Simulation summary

L12 Ni₃Pt (Pm3̄m, cubic), bismuth dopant on a nickel site, sublattice concentration 1/24 / MS-PBEl / near-Fermi-level density of states (DOS, window half-width ≈ 0.4 eV): 1.059 states/eV per atom / degree of spin polarisation around EF: -62.62 % / highest spin moment of any atom: 0.935 Bohr magnetons
MnRh2S4 (I41/amd), Pd substituting for Rh, 1 in 8 / BEEF-vdW (remark: doubtful) / net spin magnetization integrated over the cell: 0.000 Bohr magnetons / highest spin moment of any atom: 4.003 Bohr magnetons
Al₃InSb₂As₂ (P1, triclinic) / PET-OMat-S (machine-learned potential) / atomic volume: 28 Å³ per atom
IrNb₃ (Pm3̄n, cubic), aluminum dopant on a niobium site, sublattice concentration 1/24 / DFT (r2SCAN) / substitutional energy: -0.2 eV
ZnRbP(112̄0) surface (P6̄m2, hexagonal), 6.1 Å thick layer / SG4 / calculated E_gap: 1.1 eV
Al₄AuPd, (101) thin film, roughly 14 Å in thickness, a {111} face of the cubic parent, outermost aluminum substituted with gallium / optB86b-vdW / WF: 4.6 eV
Ir₅Ta₄Hf (P4/mmm, tetragonal) / DFT-PBEsol / atomic volume: 16 Å³ per atom
InCuAu (I4mm, tetragonal) / hybrid DFT (HSE06) / near-Fermi-level density of states (DOS, window half-width ≈ 0.2 eV): 0.238 states/eV per atom / average Fermi velocity: 13.72 10⁵ m/s
GeSbSe (C2/m, monoclinic), free-standing 2D crystal, 1-layer / HSE06+D3 / energy of cleavage: 0.3 J/m2
CdMg₂Se₂Te (Cm, monoclinic), mercury dopant on a cadmium site, sublattice concentration 1/6 / DFT (LDA) / calculated max. energy gap near EF: 1.637 eV / calculated E_gap (HOMO-LUMO): 1.637 eV
CrN (I4/mmm), Pb substituting for Cr, 1 in 16 / HISS / net spin magnetization integrated over the cell: 3.044 Bohr magnetons / highest spin moment of any atom: 2.663 Bohr magnetons
Zr4TaS10 (C2/m), sheet, 1 layer / rVV10 / near-Fermi-level density of states (DOS, window half-width ≈ 0.2 eV): 0.323 states/eV per atom
AlCuZr(112̄0) surface (P6̄m2, hexagonal), 8.4 Å thick layer / hybrid DFT (HSE06) / calculated E_gap: 0.0 eV
OsOF₃ (Cmcm, orthorhombic), free-standing 2D crystal, N = 2 layers / r²SCAN+D3(BJ)-ATM (remark: doubtful) / near-Fermi-level density of states (DOS, window half-width ≈ 0.2 eV): 0.143 states/eV per atom
Ga₃In₂PAs₄ (Cm, monoclinic), aluminum dopant on an indium site (next to 3 As and 1 P), sublattice concentration 1/6 / DFT (r2SCAN) / a: 13.54 Å / b-axis lattice constant: 4.069 Å / unit-cell parameter c: 9.993 Å / ⟨dNN⟩ (dopant site, 4-fold coordination): 2.445 Å / lattice volume change on a per-atom basis: -1.469 %
Al₂Ni, (100) thin film, film thickness ca. 8 Å, Miller indices {100} referred to the underlying tetragonal lattice / DFT (LDA) / near-Fermi-level density of states (DOS, window half-width ≈ 0.2 eV): 0.323 states/eV per atom